Calculated properties

We ran LDA on wz-GaN:Ca,Nb with 25% Ca and 12.5% Nb as percentages of all cation sites (zero stress, one Ga30Ca12Nb6N48 special quasirandom structure (SQS), single-domain) (remark: not checked against measurements) and found that its piezoelectric constant e31 is -0.77 C/m², its piezoelectric constant e15 is -0.43 C/m² and its piezoelectric constant e31,f of a clamped film is -1.10 C/m².